Calculated properties

crystal	space group	case	method	remark	isotropic hyperfine coupling constant of ¹⁷⁷Hf [MHz]	axial hyperfine constant b of hafnium-177 with A∥ = a + 2b [MHz]
monoclinic HfO2	P21/c	Mg on Hf's site next to N on O's site, charge +2, spin 1/2, on the O site with 3 Hf at a mean 2.08 Å, about C1 symmetry, nucleus: Hf with 6 O at 2.00 to 2.26 Å and 1 N at 2.61 Å, 2.61 Å from the atom with the most spin	HSE	the isotropic part lacks core polarization	-13.6	2.67